{"formula": "exchange reaction WF6(g) + Zn(C2H5)2(g) → W(C2H5)F5(g) + Zn(C2H5)F(g)", "xc": "transition-state theory with Eckart tunneling on PBE0-D3(BJ)//ωB97X-D3(BJ)", "remark": "not checked against measurements", "log₁₀ of the rate coefficient in cm³ molecule⁻¹ s⁻¹ at 100 °C in the high-pressure limit": -23.7, "log₁₀ of the rate coefficient in cm³ molecule⁻¹ s⁻¹ at 200 °C in the high-pressure limit": -21.9, "log₁₀ of the rate coefficient in cm³ molecule⁻¹ s⁻¹ at 300 °C in the high-pressure limit": -20.6, "log₁₀ of the rate coefficient in cm³ molecule⁻¹ s⁻¹ at 400 °C in the high-pressure limit": -19.8}